| Formula | Space group | System | Method | Remark | Substitutional energy [eV] |
|---|---|---|---|---|---|
| montroydite (HgO) | Pnma | Ge substituting for Hg, 1 in 16 | HSE06 | doubtful: it includes the strain energy of another functional's geometry | -1.66 |
| rhombohedral Ca-Au-Sn compound Ca3Au4Sn | R-3m | Cu-for-Au substitution (14-fold site), substitution level 1/16 | r²SCAN+SOC | doubtful: it includes the strain energy of another functional's geometry | 1.26 |
| PbCd4S3Se2 | C2/m | Zn substituting for Cd (next to 3 S and 3 Se), 1 in 12 | AM05 | doubtful: it includes the strain energy of another functional's geometry | 0.18 |
| orthorhombic La5Ge2Te | Fmmm | Sn-for-Ge substitution (site 2 of 2), substitution level 1/8 | MACE-MPA-0 (machine-learned potential) | - | 0.26 |